crystal, space group, theory, Ba 5d contribution to N(E_F) in states per eV per Ba atom, Sr 4d contribution to N(E_F) in states per eV per Sr atom, In 5s contribution to N(E_F) in states per eV per In atom, In 5p contribution to N(E_F) in states per eV per In atom, Al 3p contribution to N(E_F) in states per eV per Al atom
Ba₃Sr₂InAl₅, "P6̄m2, hexagonal", DFT (r2SCAN), 0.63, 0.42, 0.005, 1.53, 0.37